Computed values

Calculations on Ba7Bi3O2 in I4/mmm with rMS-RPBEl (remark: doubtful: it includes the strain energy of another functional's geometry) yield an energy of formation of -1.4 eV per atom.
With LDA, we obtain for HgMnTe2 (mercury manganese telluride) in P3m1, no. 156 (remark: not the ground state) an energy of formation of 0.1 eV per atom.
With TPSS, we obtain for Ca3SrTa2O9 (calcium strontium tantalum oxide) in P-3m1, no. 164 (remark: doubtful: it includes the strain energy of another functional's geometry) an energy of formation of -2.9 eV per atom.
Calculations on Be2CuScTe4 (beryllium copper scandium telluride) in Aem2, no. 39 with HSE06 yield an energy of formation of -0.6 eV per atom.